Calculated properties

1. Cs4RhO4(010) surface in C2/m, monoclinic, 9.9 Å thick: HISS (remark: doubtful: it includes the strain energy of another functional's geometry) surface formation energy 0.45 J m⁻²
2. Pd5InSe in P4/mmm, tetragonal, bromine on the selenium site, 1 of 4 replaced: HSE06 hybrid DFT D(E) averaged from about 0.4 eV below to about 0.4 eV above EF 0.333 states/eV per atom
3. TiNbO4(110) surface in I41md, tetragonal, 7.1 Å thick: DFT (PBEsol) workfunction 4.47 eV
4. D022 tantalum trialuminide, niobium on the tantalum site, 1 of 9 replaced: HSE06 hybrid DFT D(E) averaged from about 0.4 eV below to about 0.4 eV above EF 0.119 states/eV per atom
5. MnPtCu2(100) surface in I4/mmm, tetragonal, 5.5 Å thick: DFT (PBEsol) D(E) averaged from about 0.2 eV below to about 0.2 eV above EF 0.574 states/eV per atom, spin polarisation near the Fermi level -24.98 %, largest local spin magnetic moment μ_spin 4.075 μB
6. HfPt6Ag in P4/mmm, tetragonal: r2SCAN meta-GGA lattice parameter along the a axis 3.987 angstrom, c lattice constant 7.982 angstrom
7. Sn2Pt2SSe7 in Cm, monoclinic, two-dimensional crystal, layer count 1: PET-OMat-S (machine-learned potential) (remark: doubtful: it includes the strain energy of another functional's geometry) ΔEf -0.39 eV per atom
8. Cd4Zn3Te7 in Imm2, orthorhombic, neutral copper at an interstitial site, 28-atom simulation cell: HSE06 hybrid DFT (remark: doubtful) calculated largest gap near EF 0.400 eV, net magnetic moment of the simulation cell (spin only) 0.250 μB, largest local spin magnetic moment μ_spin 0.045 μB